crystal; symmetry; case; functional; remark; result
(0001)-oriented SiC (4H polytype) with one hydrogen atom bonded to each uppermost silicon atom; -; "band of the skeletal bend at N bonded to two C and Hf (mixed with the skeletal bend at Hf bonded to three N and Si; torsion of CH3 bonded to N; 2 modes per cell) at the reacting site after the step Si-H* + Hf(NMe2)4 → Si-Hf(NMe2)3* + HNMe2, cell area 1.0 nm²"; r2SCAN+rVV10; "the product may have lower forms; less sure, as it couples to atoms that were held"; "harmonic band position averaged over modes with intensities as weights 301 cm^-1; harmonic frequency with H replaced by D 266 cm^-1"
β-Si3N4(0001) with 6.0 NH2/nm² and 6.0 NH/nm²; -; "band of the Hf-N stretch of N bonded to two C and Hf (mixed with the rock of CH3 bonded to N; one mode per cell) at the reacting site after the step N-H* + Hf(NMe2)4 → N-Hf(NMe2)3* + HNMe2, cell area 1.5 nm²"; GGA-PBEsol; "such values missed their lab check in r2SCAN+rVV10; the product may have lower forms; less sure, as it couples to atoms that were held"; harmonic frequency ω 512 cm^-1
α-cristobalite SiO2(101) with 4.9 single silanols per nm²; -; "band of the bend of OH bonded to Si (mixed with the Si-O stretch of O bonded to Mo and Si; 2 modes per cell) at the reacting site before the step O-Mo(NMe2)3* → O-MoH(NMe2)2* + MeN=CH2 (earlier: Mo(NMe2)4 binds at O-H and loses NMe2 as HNMe2), 1.6 nm² cell"; r2SCAN+rVV10; such values missed their lab check in r2SCAN+rVV10; harmonic band position averaged over modes with intensities as weights 1033 cm^-1
Si(111), with one OH on each top Si atom; -; "band of the Si-O stretch of OH bonded to Si (the higher in wavenumber of 2 such; one mode per cell) at the reacting site before the step O-H* + HfCl4 → O-HfCl3* + HCl, 1.2 nm² cell"; rev-vdW-DF2; an idealized termination; harmonic frequency ω 816 cm^-1
zinc-blende InP; F-43m; C on P's site next to P on In's site, charge +1, C3v symmetry, local vibrational mode: the 3rd highest of 8 found about its light atoms; r²SCAN; "further local modes may be missing; may lie within the host's longitudinal optical band"; "harmonic frequency ω 348 cm^-1; harmonic vibrational frequency (64-site supercell, single k-point) 348 cm^-1; harmonic vibrational wavenumber after ¹²C → ¹³C isotopic substitution of the defect's C 347 cm^-1"
hexagonal La2O3; P-3m1; Al on La's site next to Hf on La's site, charge -1, C1 symmetry, local vibrational mode: the 3rd highest of 4 found about its light atoms, mostly of atoms other than the defect's Al; HSE06 at r2SCAN's lattice; its lab check passed, but had no case like this; harmonic frequency ω 666 cm^-1
bare Ge(100), with buckled dimers (p(2×2)); -; "band of the rock of CH3 bonded to C (mixed with the skeletal bend at N bonded to two C and Hf; skeletal bend at Hf bonded to two Ge and three N; the 3rd highest in wavenumber of 3 such; one mode per cell) at the reacting site after the step Hf(NEtMe)4 → Hf(NEtMe)3* + NEtMe*, 1.3 nm² cell"; rev-vdW-DF2; the product may have lower forms; harmonic frequency ω 391 cm^-1
O/Ru(0001) at θ = 1/4 ML, hcp hollow sites, (2×2); -; band of the umbrella of CH3 bonded to Si (3 modes per cell) at the reacting site after the step SiMe3(NMe2) → SiMe3* + NMe2*, cell area 1.0 nm²; GGA-PBEsol; "such values missed their lab check in r2SCAN+rVV10; the product may have lower forms"; harmonic band position averaged over modes with intensities as weights 1209 cm^-1
TiN(111) with a full layer of O on the sites of the next N layer and H on one O in three; -; band of the antisymmetric Ti-O stretch of O bonded to Mo and three Ti (one mode per cell) at the reacting site after the step O-H* + MoO2Cl2 → O-MoO2Cl* + HCl, cell area 0.9 nm²; r2SCAN+rVV10; "such values missed their lab check in r2SCAN+rVV10; an idealized termination; the product may have lower forms"; "harmonic frequency ω 400 cm^-1; harmonic frequency with H replaced by D 398 cm^-1"
pristine amorphous InGaZnO4; -; "band of the antisymmetric Al-C stretch of CH3 bonded to Al (mixed with the skeletal bend at Al bonded to two C and two O; one mode per cell) at the reacting site before the step AlMe2* → AlMe* + Me* (earlier: AlMe3 monomer dissociates at its bond to Me), cell area 1.2 nm²"; r2SCAN+rVV10; "such values missed their lab check in r2SCAN+rVV10; one small patch, and a learned potential made the glass"; harmonic frequency ω 674 cm^-1
bare Cu(111) surface; -; band of the symmetric Mo-Cl stretch of Cl bonded to Cu and Mo (one mode per cell) at the reacting site after the step MoOCl4 → MoOCl3* + Cl*, cell area 0.9 nm²; r2SCAN+rVV10; "such values missed their lab check in r2SCAN+rVV10; the product may have lower forms"; harmonic frequency ω 311 cm^-1
wurtzite GaN; P63mc; Si on Ga's site next to a vacancy of Ga, charge -2, C1 symmetry, local vibrational mode: the 3rd highest of 6 found about its light atoms, mainly a stretch of N-Si; RPBE at r2SCAN's lattice; "the defect has a further local mode, which wasn't calculated; may lie within the host's longitudinal optical band"; harmonic frequency ω 743 cm^-1
otherwise clean Si0.75Ge0.25(001)-2×1; -; band of the Si-Cl stretch of Cl bonded to Si (one mode per cell) at the reacting site before the step Cl* + H* → HCl(g) (at the two atoms of one dimer (Si-Cl and Si-H)), cell area 2.4 nm²; GGA-PBEsol; -; harmonic frequency ω 507 cm^-1
bare Al(111) surface; -; "band of the rock of CH3 bonded to N (the 3rd highest in wavenumber of 4 such; 2 modes per cell) at the reacting site after the step SiMe3(NMe2) → SiMe3* + NMe2*, cell area 1.1 nm²"; r2SCAN+rVV10; "such values missed their lab check in r2SCAN+rVV10; the product may have lower forms"; "harmonic band position averaged over modes with intensities as weights 1080 cm^-1; harmonic frequency with H replaced by D 829 cm^-1"
uncovered Cu2O(111); -; "band of the Cu-O stretch of O bonded to three Cu and Hf (mixed with the symmetric Hf-O stretch of O bonded to three Cu and Hf; the higher in wavenumber of 2 such; one mode per cell) at the reacting site after the step HfCl4 → HfCl3* + Cl*, cell area 1.2 nm²"; rev-vdW-DF2; "such values missed their lab check in r2SCAN+rVV10; another termination may be more stable; the product may have lower forms"; harmonic frequency ω 712 cm^-1
rhombohedral LaAlO3; -; complex formed by N incorporated on the O sublattice and an Al vacancy (N(O)–V(Al)), charge +2, C1 symmetry, local vibrational mode: the 3rd highest of 3 found about its light atoms; r²SCAN; its lab check passed, but had no case like this; "harmonic frequency ω 826 cm^-1; harmonic wavenumber after ¹⁴N → ¹⁵N isotopic substitution at the defect N atom 821 cm^-1"
hafnon (HfSiO4); -; complex formed by Ti incorporated on the Hf sublattice and H in an interstitial position (Ti(Hf)–H(i)), charge 0, C1 symmetry, local vibrational mode: the 3rd highest of 3, a bend or wag of H across its bond to O, in a phonon gap; HSE06 at r2SCAN's lattice; its lab check passed, but had no case like this; harmonic frequency ω 746 cm^-1
β-Ga2O3; -; complex formed by Be incorporated on the Ga sublattice and S incorporated on the O sublattice (Be(Ga)–S(O)), charge +1, at a 4-fold site of Ga and a 3-fold site of O, C1 symmetry, local vibrational mode: the only one; r²SCAN; "its lab check passed, but had no case like this; may lie within the host's longitudinal optical band"; "harmonic frequency ω 840 cm^-1; harmonic wavenumber after ¹⁶O → ¹⁸O isotopic substitution of one oxygen atom 1.60 Å from the defect's beryllium 833 cm^-1"
bare Pt(111) surface; -; band of the symmetric Mo-Cl stretch of Cl bonded to Mo (one mode per cell) at the reacting site after the step MoO2Cl2 → MoOCl2* + O*, cell area 1.1 nm²; r2SCAN+rVV10; "such values missed their lab check in r2SCAN+rVV10; the product may have lower forms"; harmonic frequency ω 365 cm^-1
wurtzite AlN; -; complex formed by B incorporated on the Al sublattice and Y incorporated on the Al sublattice (B(Al)–Y(Al)), charge -1, Cs symmetry, local vibrational mode: the 3rd highest of 3, mostly of atoms other than the defect's B, in a phonon gap; PBEsol at r2SCAN's lattice; its lab check passed, but had no case like this; harmonic frequency ω 589 cm^-1
amorphous HfO2 with 6.7 OH per nm²; -; band of the bend of OH bonded to Hf (one mode per cell) at the reacting site before the step O-H* + MoO2Cl2 → O-MoO2Cl* + HCl, 1.2 nm² cell; rev-vdW-DF2; "such values missed their lab check in r2SCAN+rVV10; one small patch, and a learned potential made the glass"; harmonic frequency ω 818 cm^-1
zinc-blende ZnSe; F-43m; Li on Zn's site next to a vacancy of Zn, charge -1, Cs symmetry, local vibrational mode: the 2nd highest of 2; HSE06 at r2SCAN's lattice; -; harmonic vibrational frequency (64-site supercell, single k-point) 354 cm^-1
monoclinic ZrO2; -; complex formed by Al incorporated on the Zr sublattice and Si incorporated on the Zr sublattice (Al(Zr)–Si(Zr)), charge -1, C1 symmetry, local vibrational mode: the 3rd highest of 3; HSE06 at r2SCAN's lattice; "its lab check passed, but had no case like this; may lie within the host's longitudinal optical band"; harmonic vibrational frequency (72-site supercell, single k-point) 869 cm^-1
ordered Hf0.5Zr0.5O2; Pc; complex formed by W incorporated on the Hf sublattice and a native O interstitial (W(Hf)–O(i)), polar orthorhombic phase, Hf and Zr in alternate (001) planes, charge +2, at a 3-fold site of O, C1 symmetry, local vibrational mode: the only one, mainly a stretch of O-O; RPBE at r2SCAN's lattice; its lab check passed, but had no case like this; harmonic frequency ω 913 cm^-1
O/Ir(111) at θ = 1/4 ML, fcc hollow sites, (2×2); -; "band of the C-C stretch of CH3 bonded to C (mixed with the rock of CH3 bonded to C; bend of CH bonded to two C and Ru; one mode per cell) at the reacting site after the step Ru(EtCp)2 → C14H17Ru* + H* (Ru(EtCp)2 dissociates at a C-H bond of an ethyl's CH3), cell area 1.0 nm²"; GGA-PBEsol; "such values missed their lab check in r2SCAN+rVV10; the product may have lower forms"; harmonic frequency ω 963 cm^-1
zinc-blende CdTe; F-43m; vacancy of Cd next to interstitial H, charge -1, C3v symmetry, local vibrational mode: the highest of 2, mainly a stretch of Te-H; r²SCAN; -; "harmonic frequency ω 2059 cm^-1; harmonic vibrational frequency (64-site supercell, single k-point) 2066 cm^-1; harmonic LVM frequency ω after D-for-H substitution at the defect 1462 cm^-1"
ZB GaAs; -; complex formed by a Ga-on-As antisite defect and Si incorporated on the As sublattice (Ga(As)–Si(As)), charge -1, Cs symmetry, local vibrational mode: the highest of 3; r²SCAN; "the structure may be metastable in r2SCAN; a nearby empty level may soften the modes too much"; "harmonic frequency ω 390 cm^-1; harmonic vibrational frequency (64-site supercell, single k-point) 390 cm^-1; wavenumber ν̃ in the harmonic approximation (Si-30 replacing Si-28 on the defect's Si site) 379 cm^-1"
hydroxylated wurtzite ZnO(0001), with 5.6 bridging OH per nm²; -; band of the O-H stretch of hydrogen-bonded OH bonded to Hf and Zn (one mode per cell) at the reacting site after the step O-H* + HfCl4 → O-HfCl3* + HCl, 1.1 nm² cell; r2SCAN+rVV10; "such values missed their lab check in r2SCAN+rVV10; the slab has an unscreened polarization field; the product may have lower forms"; "harmonic frequency ω 1991 cm^-1; harmonic frequency with H replaced by D 1474 cm^-1"
cubic GaP; -; complex formed by O incorporated on the P sublattice and Si incorporated on the Ga sublattice (O(P)–Si(Ga)), charge 0, Cs symmetry, local vibrational mode: the 6th highest of 6, in a phonon gap; r²SCAN; its lab check passed, but had no case like this; "harmonic frequency ω 267 cm^-1; harmonic frequency ω with the defect oxygen atom labeled as ¹⁸O instead of ¹⁶O 267 cm^-1; wavenumber ν̃ in the harmonic approximation (Si-30 replacing Si-28 on the defect's Si site) 266 cm^-1"